Computed values

PBEsol predicts that the point defect Al_{Ga} in Sr2Au3Ga (space group Pmm2) (site fraction 1/4) has a substitution energy E_sub of 0.14 eV.
r²SCAN predicts that a (100) slab of Y2Cr2CSi2 (space group C2/m) (8.5 Å thick) has a density of electronic states g(E) within roughly 0.2 eV on either side of the Fermi level of 0.493 states/eV per atom and a spin polarization P close to the Fermi level of 30.23 %.
PBEsol gives LaNb2Fe9 (space group C2/m) a density of electronic states g(E) within roughly 0.4 eV on either side of the Fermi level of 1.168 states/eV per atom, a spin polarization P close to the Fermi level of -16.91 % and a largest local magnetic moment (spin contribution) of 2.143 μB.
PBEsol gives the (11-20) surface of InAl2PSb2 (space group P3m1) (8.5 Å film) a surface energy per unit area of 0.46 J/m2.